ZnPaBr6 (space group C2/m); r2SCAN+rVV10 shifted to the HSE06 gap; b-axis refractive index at 589 nm: 1.93; n(589 nm) at 52° from c: 2.00; principal refractive index at 589 nm (33° from a): 2.01
cubic ordered InSb₀.₂₅As₀.₇₅ (space group P4̄3m); r2SCAN+rVV10; CIE 1976 lightness: 68; CIELAB red-green coordinate a*: 1; CIE 1976 b* coordinate: 2; CIE 1976 a,b chroma: 3
monoclinic Mn₂PdTe₄ (space group C2/m); r2SCAN meta-GGA; plasma frequency: 2.72 eV; v_F,rms: 4.15 ×10⁵ m/s; ρ_0λ product: 29.6 ×10⁻¹⁶ Ω m²; minimum plasma frequency: 2.08 eV; ω_p,max: 3.20 eV; product of bulk resistivity and mean free path (ρ_0λ) along the optimal axis: 22.3 ×10⁻¹⁶ Ω m²
tetragonal BaPd₂GeSb (space group P4/nmm); r2SCAN meta-GGA; resistivity × MFP, worst axis: 28.6 ×10⁻¹⁶ Ω m²
trigonal NaTlMn₂I₈ (space group P3̄); r2SCAN+U+rVV10; absolute local spin moment on Mn including SOC: 4.36 μ_B; total spin magnetic moment with spin-orbit coupling: 8.19 μB per formula unit
monoclinic RbK₂NpF₆ (space group P2₁/c); r2SCAN meta-GGA; E(VB) − E(VB−1) in the spin channel of the valence-band maximum: 0.00 eV
rhombohedral Ag₇FeF₁₂ (space group R3̄); r2SCAN+U; resistivity × MFP, worst axis: 705 ×10⁻¹⁶ Ω m²; spin polarisation of the current: 100 %
tetragonal Ba₅Au₂Sb (space group I4/mcm); r2SCAN meta-GGA (remark: metallic, and in good metals electrons carry most of the heat); Pugh's ductility index (B/G): 2.78; longitudinal elastic wave velocity (v_l): 2.39 km/s; S-wave velocity V_S: 1.18 km/s; Debye velocity: 1.32 km/s; θ_Debye: 116 K; glass limit of κ_lat: 0.23 W/(m·K)
monoclinic Zn₂NiMn₃O₈ (space group C2/m); HSE06 hybrid DFT; calculated band gap E_g: 1.40 eV
CoIn2GeO6 (space group R3); r2SCAN+U; elastic constant C11: 318 GPa; elastic constant C12: 162 GPa; elastic constant C13: 100 GPa; elastic constant C33: 226 GPa; elastic constant C44: 63.9 GPa; elastic constant C14: 14.4 GPa
orthorhombic Na₅CeS₄ (space group Immm); r2SCAN+rVV10; a-axis electron effective mass: 6.9 m_e; electron effective mass along the b axis: 19 m_e
Rb2AuBi (space group Cmcm); r2SCAN+rVV10; E_f: -0.48 eV per atom